At the PET-OMAD-S (machine-learned potential) level, Li2BaMg2Ga2 (R-3m, No. 166) shows a ΔEf of -0.23 eV per atom.
At the RPA@r²SCAN level, post-perovskite MgGeO3 (Cmcm) shows a ΔEf of -2.28 eV per atom. In the lab, MgGeO3 (phase not stated) shows a formation enthalpy of -1208.3 kJ/mol (298 K).
At the TM level, NbCu4 (I4/m, No. 87) shows a ΔEf of 0.12 eV per atom.
At the PET-OMAD-S (machine-learned potential) level, V2MoRu (Fm-3m, No. 225) shows a ΔEf of -0.27 eV per atom.
At the PET-MAD-S 1.6 (machine-learned potential) level, Mg2Rh6C (Fm-3m, No. 225) shows a ΔEf of -0.31 eV per atom.
At the DFT (r2SCAN) level, Ag3TaSe2Te2 (Cmm2) shows a ΔEf of -0.39 eV per atom.
At the optB88-vdW level, InGaSeTe (P3m1, No. 156) shows a ΔEf of -0.45 eV per atom.
At the PBEsol+D4 level, Na6OTe2 (P-3m1, No. 164) shows a ΔEf of -0.99 eV per atom.
According to SevenNet-0 (machine-learned potential), Sr2HgF6 (Immm) has a ΔEf of -3.06 eV per atom.
According to PET-MAD-S 1.6 (machine-learned potential), Cs5AgBr4 (I4/mmm) has a ΔEf of -1.67 eV per atom.
According to rVV10, monoclinic diarsenic tritelluride has a ΔEf of 0.00 eV per atom. As measured, it has a formation enthalpy of -9 kcal/mol (298 K).
At the WC level, CsNaPH (P3m1, No. 156) shows a ΔEf of -0.45 eV per atom.
At the DFT (PBEsol) level, CsRbCaBrI3 (Imm2) shows a ΔEf of -1.82 eV per atom.
According to DFT (r2SCAN), RbAgTe (P-6m2) has a ΔEf of -0.77 eV per atom.
At the MS2 level, AgAlTe2 (I-42d) (remark: doubtful: it includes the strain energy of another functional's geometry) shows a ΔEf of -0.35 eV per atom.
At the OFR2 level, Hf2Nb2Cu (I4/mmm) shows a ΔEf of -0.07 eV per atom.